{"formula": "4H-silicon carbide", "case": "complex formed by a vacant carbon site and arsenic replacing silicon, on the hexagonal site of C and the hexagonal site of Si, net spin 1 μB at charge +2 and 0 μB at charge +1", "xc": "r2SCAN meta-GGA", "remark": "such energies were too low in their lab check", "vertical emission energy for radiative electron capture at charge state +2 [eV]": 1.67, "E_opt (vertical), electron photoionization to the conduction band from charge +1 [eV]": 2.49, "E_em for hole capture at q = +1 (vertical, if radiative) [eV]": 0.12, "Franck-Condon photoionization energy for hole release from charge +2 [eV]": 0.94}
{"formula": "Ru_6 cluster on the clean Ti-terminated TiN(111) surface", "case": "lowest heaped or upright form", "xc": "DFT (PBEsol)", "remark": "the slab's magnetism may be an artefact; the heaped form may be barely stable, or a saddle", "minimum Ru-Ru interatomic distance in the cluster [Å]": 2.25, "d_min(Ti_surf) [Å]": 2.41, "total Bader charge of the cluster [e]": -2.73, "net spin magnetization of the cluster by Hirshfeld partitioning [μB]": 1.6, "cluster/support interaction energy with the isolated cluster kept at its adsorbed geometry (positive for attraction) [eV]": 14.63}
{"formula": "gas-phase reaction Hf(N(CH3)2)4 + Si(NH2)4 → Hf(NHSi(NH2)3)(N(CH3)2)3 + HN(CH3)2", "case": "second reactant: a molecular model of an amino group; surface modeled: silicon nitride", "xc": "ωB97M-V//ωB97X-D3(BJ)", "remark": "not checked against measurements; the new group bends back onto the metal, which a surface may not allow", "heat of reaction ΔH at 298 K [kJ mol⁻¹]": -45.6, "reaction Gibbs free energy (T = 100 °C, p = 1 bar) [kJ mol⁻¹]": -45.8, "reaction Gibbs free energy (T = 200 °C, p = 1 bar) [kJ mol⁻¹]": -45.7, "reaction Gibbs free energy (T = 300 °C, p = 1 bar) [kJ mol⁻¹]": -45.5, "reaction Gibbs free energy (T = 400 °C, p = 1 bar) [kJ mol⁻¹]": -45.3}
{"formula": "reaction H2O2 + Zr(OH)3(OZrF3) → ZrF3(OOH) + Zr(OH)4 in aqueous solution", "case": "undissociated molecules at 1 mol/L in pure water, no explicit solvent", "xc": "LC-ωPBE-D3(BJ)/SMD//B3LYP-D4", "remark": "checked against only a few measurements", "free energy of reaction ΔG_r (T = 25 °C) [kJ mol⁻¹]": 12.9}
{"formula": "LaRu2Al2B", "sg": "P4/mmm", "case": "r2SCAN structure", "xc": "r2SCAN + Boltzmann transport with a constant mean free path", "remark": "this method missed its lab check", "ordinary low-field Hall coefficient R_H for B ∥ a at 295 K (negative for electrons) [×10⁻¹⁰ m³/C]": 8.68, "weak-field ordinary Hall constant at 295 K for a c-axis field (positive if hole-like) [×10⁻¹⁰ m³/C]": 1.61, "ordinary ⟨R_H⟩ (295 K, B → 0, orientation average) [×10⁻¹⁰ m³/C]": 6.32}
{"formula": "gaseous ZnBrI", "case": "name: bromoiodozinc", "xc": "ωB97X-D3(BJ)", "mode 1 harmonic frequency (4 modes sorted low to high) [cm-1]": 74, "mode 2 harmonic frequency (4 modes sorted low to high) [cm-1]": 75, "mode 3 harmonic frequency (4 modes sorted low to high) [cm-1]": 192, "mode 4 harmonic frequency (4 modes sorted low to high) [cm-1]": 389}
{"formula": "the gas-phase dissociation As(OH)2 → As(OH) + OH", "xc": "r2SCAN-D4//ωB97X-D3(BJ)", "remark": "not checked against measurements", "ΔE_diss(0 K) [eV]": 3.48}
{"formula": "Al2O3 in non-crystalline form", "case": "one H2 molecule, at one cell's lowest site, centred 2.46 Å from the nearest atom of the undisturbed glass, closest contact H to O 2.15 Å", "xc": "r2SCAN+rVV10", "remark": "not checked against measurements; a learned potential made the glass", "E_sol (vs. free gas, < 0 if bound) [eV]": -0.06, "zero-point correction to the dissolution energy [eV]": 0.13}